Computed values

According to r2SCAN, Ru2Ti2Si (space group P21/m, monoclinic) has a net magnetic moment of 0.00 μB/atom.
According to r2SCAN, Sc2BeSiO6(110) surface (space group P21/c, monoclinic) has a surface energy of 0.88 J/m2.
According to PBEsol, Ga2Ni3As (space group Pnma, orthorhombic) has a bulk modulus of 147 GPa.
According to r2SCAN+U, ScFeZn4O7 (space group P63/mmc, hexagonal) has a volume of 11.6 Å³/atom.